DFT results

SnCs2I3Br (I4mm, no. 107) was studied in r2SCAN, where its mh* (harmonic average over directions) equals 0.140 m_0.

boron monoselenide (BSe) (R-3m, no. 166) was studied in r²SCAN+rVV10, where its atomic volume equals 16.3 Å³/atom.